At the DFT (r2SCAN) level, a (010)-oriented alpha-titanium monoxide surface shows a surface formation energy of 1.37 J/m2.
According to DFT (r2SCAN), the (11-20) surface of MoO3 (space group P63/m) has a surface formation energy of 0.31 J/m2.
According to r²SCAN+rVV10, a (101)-oriented As1 Cd1 P1 Sn1 surface (space group I2$_1$2$_1$2$_1$, orthorhombic) has a surface formation energy of 0.78 J/m2.
According to DFT (r2SCAN), a (0001)-oriented Bi1 Cs1 O6 Sc2 surface (space group R$\bar{3}$, rhombohedral) has a surface formation energy of 0.25 J/m2.
According to DFT (r2SCAN), a (101)-oriented Co4 Fe4 Ga2 Ti1 Zn1 surface (space group I$\bar{4}$m2, tetragonal) has a surface formation energy of 2.09 J/m2.
According to DFT (r2SCAN), a (021)-oriented La3 O7 V1 surface (space group Cm, monoclinic) has a surface formation energy of 0.78 J/m2.
At the r²SCAN+rVV10 level, a (331)-oriented Be4 S3 Se1 surface (space group P$\bar{4}$3m, cubic) shows a surface formation energy of 1.06 J/m2.
At the r²SCAN+rVV10 level, the (2-10) surface of HfGe4S6 (space group P-1) shows a surface formation energy of 0.27 J/m2.
According to DFT-PBEsol, the (001) surface of Zr8Ta3SbO26 (space group Pnc2) (remark: may be polar) has a surface formation energy of 1.67 J/m2.
According to DFT (r2SCAN), a (10$\bar{1}$)-oriented Ga2 La2 O8 Pb1 Sr1 surface (space group P2$_1$, monoclinic) has a surface formation energy of 0.95 J/m2.
At the DFT (r2SCAN) level, a (331)-oriented Al1 Be1 Cu6 surface (space group Fm$\bar{3}$m, cubic) shows a surface formation energy of 1.76 J/m2.
At the r²SCAN+rVV10 level, a (001)-oriented Pa2 Te2 Th1 surface (space group I4/mmm, tetragonal) shows a surface formation energy of 1.02 J/m2.
According to DFT (r2SCAN), the (110) surface of KNa5(O2)3 (space group Amm2) (remark: may be polar) has a surface formation energy of 0.67 J/m2.
According to DFT (r2SCAN), the (111) surface of Sr2TiTaO6 (space group Fm-3m) has a surface formation energy of 1.56 J/m2.
According to DFT (r2SCAN), a (01$\bar{1}$5)-oriented Ca1 Hf2 Lu1 N4 surface (space group R$\bar{3}$m, rhombohedral) has a surface formation energy of 1.72 J/m2.
According to r²SCAN+U, a (111)-oriented Cu1 O3 Ta1 surface (space group C2/m, monoclinic) (remark: perhaps lowered by a distortion) has a surface formation energy of 0.76 J/m2.
According to DFT (r2SCAN), the (10-11) surface of Ca2Mg2Cu6Zn9 (space group R-3m) has a surface formation energy of 1.12 J/m2.
According to DFT (r2SCAN), a (201)-oriented Ge3 Nb12 Sn1 surface (space group Fm$\bar{3}$, cubic) has a surface formation energy of 2.10 J/m2.
According to DFT (r2SCAN), a (11$\bar{1}$)-oriented Ho1 O4 Y1 surface (space group Cm, monoclinic) has a surface formation energy of 1.02 J/m2.
According to DFT-PBEsol, the (103) surface of TaSi2 (space group I4/mmm) has a surface formation energy of 2.19 J/m2.
At the r²SCAN+rVV10 level, a (111)-oriented Ca1 Co2 Ni1 O6 surface (space group Pnma, orthorhombic) shows a surface formation energy of 1.65 J/m2.
At the r²SCAN+rVV10 level, a (100)-oriented Bi4 In1 S7 surface (space group Cm, monoclinic) shows a surface formation energy of 0.33 J/m2.
According to DFT (r2SCAN), a (100)-oriented Ba2 O8 Sn3 surface (space group C2/m, monoclinic) has a surface formation energy of 0.64 J/m2.
According to DFT (r2SCAN), a (01$\bar{1}$1)-oriented Mg6 Sb1 Sn2 surface (space group P$\bar{3}$m1, trigonal) has a surface formation energy of 0.52 J/m2.
According to DFT (r2SCAN), a (10$\bar{1}$2)-oriented hexagonal hafnium diboride surface has a surface formation energy of 3.64 J/m2.
At the DFT (r2SCAN) level, a (010)-oriented N1 O5 Ta2 Y1 surface (space group Pc, monoclinic) shows a surface formation energy of 1.82 J/m2.
According to DFT (r2SCAN), the (110) surface of TlAcO3 (space group P21/m) has a surface formation energy of 0.53 J/m2.
According to DFT (r2SCAN), the (103) surface of Ba4La4AlTi7O21N3 (space group P1) has a surface formation energy of 1.17 J/m2.
According to DFT (r2SCAN), the (100) surface of Zr6N5 (space group I4/mmm) has a surface formation energy of 1.56 J/m2.
According to DFT (r2SCAN), a (010)-oriented In1 N1 O1 Zn1 surface (space group Pca2$_1$, orthorhombic) has a surface formation energy of 0.90 J/m2.
According to DFT (r2SCAN), a (100)-oriented O5 Ru1 Sr3 surface (space group P4/mbm, tetragonal) has a surface formation energy of 0.90 J/m2.
At the DFT (r2SCAN) level, the (100) surface of KNbN2 (space group I-42d) shows a surface formation energy of 1.53 J/m2.